DFT results

VCp2 adsorbed on α-cristobalite SiO2(101) with 4.9 single silanols per nm², coverage 0.61 per nm², intact by r2SCAN+rVV10 (remark: this method missed its lab check) → adsorption energy (negative if bound) -0.71 eV
BH₃ adsorbed on H-terminated Si(100)-(2×1) with one H per dimer atom, coverage 0.85 per nm², intact by rev-vdW-DF2//r2SCAN+rVV10 (remark: not checked against measurements; counts from the monomer, though the vapour can be largely dimers) → adsorption energy (negative if bound) -0.82 eV